Calculated properties

| Crystal | Symmetry | Method | Result |
|---|---|---|---|
| CsSmMnBr6 | P312 | r2SCAN+U+rVV10 | minimum manganese–bromine bond distance d_min 2.70 angstrom; minimum samarium–bromine bond distance d_min 2.85 angstrom; minimum cesium–bromine bond distance d_min 3.56 angstrom |
| CoTh2I2 | C2/m | r2SCAN+rVV10 | minimum cobalt–thorium bond distance d_min 2.52 angstrom; minimum thorium–iodine bond distance d_min 3.28 angstrom |
| orthorhombic Sn8Au2Pd3 | Cmmm, No. 65 | r2SCAN | minimum palladium–tin bond distance d_min 2.84 angstrom; minimum gold–tin bond distance d_min 2.88 angstrom |
| tetragonal AlNbPt2 | P4/mmm, No. 123 | r2SCAN | minimum platinum–aluminum bond distance d_min 2.61 angstrom; nearest-neighbour Nb–Nb distance 2.87 angstrom |
| monoclinic AgBSe2 | Cm, No. 8 | r2SCAN+rVV10 | minimum boron–selenium bond distance d_min 1.95 angstrom; minimum silver–boron bond distance d_min 2.59 angstrom |
| tetragonal OsNiTi2Sb2 | I-42d, No. 122 | r2SCAN | minimum nickel–antimony bond distance d_min 2.57 angstrom; minimum titanium–osmium bond distance d_min 2.60 angstrom |
| InZr3Te6 | P21/m | r2SCAN+rVV10 | minimum zirconium–tellurium bond distance d_min 2.85 angstrom; minimum indium–tellurium bond distance d_min 3.20 angstrom |
| triclinic C5H13KN2O9P2 | P-1, No. 2 | r2SCAN+rVV10 | minimum oxygen–hydrogen bond distance d_min 0.97 angstrom; minimum nitrogen–hydrogen bond distance d_min 1.05 angstrom; minimum carbon–hydrogen bond distance d_min 1.08 angstrom; minimum carbon–nitrogen bond distance d_min 1.33 angstrom; minimum carbon–oxygen bond distance d_min 1.42 angstrom; minimum phosphorus–oxygen bond distance d_min 1.51 angstrom |